At the r2SCAN+rVV10 level, ordered Hf0.25Ti0.75Si (Pm) (Pm order with 30% unlike pairs) shows a density of states within about 0.4 eV of the Fermi level of 0.337 states/eV per atom. At the r²SCAN level, SnZnPd2La2 (Pc) (+2.4% biaxial strain in the (100) plane) shows a density of states within about 0.4 eV of the Fermi level of 0.616 states/eV per atom, an energy relative to the unstrained cell of 5.045 meV/atom and a mean in-plane stress, positive in tension of 0.492 GPa. At the PBEsol level, W2Mo5CrN8 (Pm) shows a density of states within about 0.4 eV of the Fermi level of 0.435 states/eV per atom. At the r2SCAN+D3(BJ)-ATM level, Ta5W2C7 (R-3m) shows a density of states within about 0.4 eV of the Fermi level of 0.343 states/eV per atom.